Computed values

We ran r²SCAN+rVV10 on In1 S6 Sb3 (No. 11) and found that its phonon cut-off frequency ν_max is 340 cm⁻¹ and its frequency of the uppermost LO branch as q → 0 is 340 cm⁻¹.
We ran DFT (r2SCAN) on La1 O1 Se2 Te1 (No. 129) and found that its phonon cut-off frequency ν_max is 502 cm⁻¹, its average phonon frequency ⟨ω⟩ is 164 cm⁻¹, its Debye temperature θ_D from the average phonon frequency is 314 K, its largest frequency gap in the phonon band structure is 8 cm⁻¹, its ZPE is 30.5 meV/atom and its isochoric specific heat capacity (298 K) is 0.264 J/g·K.
When Nb3 S6 V1 (No. 182) is calculated with DFT (r2SCAN) (remark: may be too low, without LO-TO splitting), the phonon cut-off frequency ν_max is 420 cm⁻¹.
When P2 Pd1 Rb2 (No. 63) is calculated with r²SCAN+rVV10, the phonon cut-off frequency ν_max is 504 cm⁻¹, the average phonon frequency ⟨ω⟩ is 151 cm⁻¹, the Debye temperature θ_D from the average phonon frequency is 290 K, the largest frequency gap in the phonon band structure is 158 cm⁻¹, the ZPE is 28.1 meV/atom and the isochoric specific heat capacity (298 K) is 0.345 J/g·K.
We ran DFT (r2SCAN) on Nb1 O1 (No. 221) (remark: may be too low, without LO-TO splitting) and found that its phonon cut-off frequency ν_max is 624 cm⁻¹.
When Ba1 Fe1 Ir1 O6 (No. 149) is calculated with r²SCAN+U (remark: may be too low, without LO-TO splitting), the phonon cut-off frequency ν_max is 710 cm⁻¹.
We ran DFT (r2SCAN) on C3 N1 Ti4 (No. 221) and found that its phonon cut-off frequency ν_max is 758 cm⁻¹, its average phonon frequency ⟨ω⟩ is 438 cm⁻¹, its Debye temperature θ_D from the average phonon frequency is 841 K, its largest frequency gap in the phonon band structure is 23 cm⁻¹, its ZPE is 81.5 meV/atom and its isochoric specific heat capacity (298 K) is 0.570 J/g·K.
We ran DFT (r2SCAN) on F6 Pd1 Rh1 (No. 148) (remark: may be too low, without LO-TO splitting) and found that its phonon cut-off frequency ν_max is 566 cm⁻¹.
We ran r²SCAN+rVV10 on Br6 Li1 Rb2 Rh1 (No. 164) and found that its phonon cut-off frequency ν_max is 338 cm⁻¹, its frequency of the uppermost LO branch as q → 0 is 338 cm⁻¹, its average phonon frequency ⟨ω⟩ is 121 cm⁻¹, its Debye temperature θ_D from the average phonon frequency is 232 K, its largest frequency gap in the phonon band structure is 34 cm⁻¹ and its ZPE is 22.5 meV/atom.
When O4 Sn1 Zn2 (No. 65) is calculated with DFT (r2SCAN), the phonon cut-off frequency ν_max is 733 cm⁻¹, the frequency of the uppermost LO branch as q → 0 is 733 cm⁻¹, the average phonon frequency ⟨ω⟩ is 340 cm⁻¹, the Debye temperature θ_D from the average phonon frequency is 652 K, the largest frequency gap in the phonon band structure is 15 cm⁻¹ and the ZPE is 63.2 meV/atom.
When Co2 F8 Sb1 Sr1 (No. 2) is calculated with r²SCAN+U (remark: has imaginary modes; may be too low, without LO-TO splitting), the phonon cut-off frequency ν_max is 418 cm⁻¹.
When Sc4TiO4Se4 (C2/m) is calculated with DFT (r2SCAN) (remark: has imaginary modes; may be too low, without LO-TO splitting), the phonon cut-off frequency ν_max is 637 cm⁻¹.
We ran r²SCAN+rVV10 on Cl7 Cs3 Mg2 (No. 139) and found that its phonon cut-off frequency ν_max is 312 cm⁻¹, its frequency of the uppermost LO branch as q → 0 is 312 cm⁻¹, its average phonon frequency ⟨ω⟩ is 140 cm⁻¹, its Debye temperature θ_D from the average phonon frequency is 269 K, its largest frequency gap in the phonon band structure is 0 cm⁻¹ and its ZPE is 26.0 meV/atom.
When AlC4N2H4Br3 (C2/c) is calculated with r²SCAN+rVV10, the phonon cut-off frequency ν_max is 3211 cm⁻¹, the average phonon frequency ⟨ω⟩ is 881 cm⁻¹, the Debye temperature θ_D from the average phonon frequency is 1691 K, the largest frequency gap in the phonon band structure is 1549 cm⁻¹, the ZPE is 163.9 meV/atom and the isochoric specific heat capacity (298 K) is 0.507 J/g·K.
When BaSnTeO6 (P-31c) is calculated with DFT (r2SCAN), the phonon cut-off frequency ν_max is 692 cm⁻¹, the frequency of the uppermost LO branch as q → 0 is 692 cm⁻¹, the average phonon frequency ⟨ω⟩ is 364 cm⁻¹, the Debye temperature θ_D from the average phonon frequency is 698 K, the largest frequency gap in the phonon band structure is 81 cm⁻¹ and the ZPE is 67.7 meV/atom.
When Ca2 H1 N1 (No. 227) is calculated with DFT (r2SCAN), the phonon cut-off frequency ν_max is 839 cm⁻¹, the frequency of the uppermost LO branch as q → 0 is 839 cm⁻¹, the average phonon frequency ⟨ω⟩ is 370 cm⁻¹, the Debye temperature θ_D from the average phonon frequency is 710 K, the largest frequency gap in the phonon band structure is 102 cm⁻¹ and the ZPE is 68.8 meV/atom.